Computed values

compound, space group, system, functional, remark, surface energy [J/m²]
Sr2Rh7P6(310) surface, P-42_1m, -, DFT (r2SCAN), -, 1.27
Hf3Ti2Al3, P63/mcm, (10-12) surface, DFT (r2SCAN), -, 2.00
Co2FeGa, Fm-3m, (210) surface, DFT (r2SCAN), -, 2.45
MgCdSn2P4(114) surface, I-4, -, r2SCAN+rVV10, -, 0.96
In3Sn10Bi3(21-31) surface, P-62m, -, r2SCAN+rVV10, perhaps lowered by a distortion, 0.43
Ca2Au3In5(111) surface, Cmc2_1, -, r2SCAN+rVV10, -, 1.02
Tl3BSe2S(011) surface, P2_1/m, -, r2SCAN+rVV10, -, 0.24
Zr4TiN5(001) surface, I4/m, -, DFT (r2SCAN), -, 1.52
LaAlGe(101) surface, I4_1md, -, DFT (r2SCAN), -, 1.11
TiRu6P4, P-6m2, (20-21) surface, DFT (r2SCAN), -, 1.95
Ru2FeSi, Fm-3m, (111) surface, DFT (r2SCAN), -, 3.00
PbPr2S4(211) surface, I-42d, -, r2SCAN+rVV10, -, 0.83